Calculated properties

With hybrid DFT (HSE06), we obtain for Be3CdSe2Te2 (space group R3m) a volume per atom of 22.5 Å3/atom.
With vdW-DF2, we obtain for TiSi2S6 (space group P-31m) a volume per atom of 19.0 Å3/atom.
With DFT (r2SCAN), we obtain for Mo1 N2 Ti2 V1 (space group #44) (-2% [001] uniaxial strain) a volume per atom of 11.8 Å3/atom.
With DFT (r2SCAN), we obtain for ordered MgSe0.4Te0.6 (space group #160) a volume per atom of 30.7 Å3/atom.